First-principles data

| Formula | Space group | Case | Functional | Remark | Result |
|---|---|---|---|---|---|
| LaY3O6 | Cm, #8 | - | HSE06 | doubtful | hole eff. mass (directional harmonic avg.) 1.127 m_e |
| Sr2OsRhO6 | R-3 | - | LAK | - | largest on-site spin moment 2.151 Bohr magnetons |
| BaSr3Se3Te | Immm | - | HSE06 | - | elastic-constant Debye temperature T_D 235.3 K |
| Ge2STe | R3m | neutral S vacancy, 28-atom cell | PBEsol | - | mean radial shift ⟨Δr⟩ of the defect's first neighbours (negative if inward) -0.105 Å; largest displacement magnitude among host-lattice atoms 0.136 Å |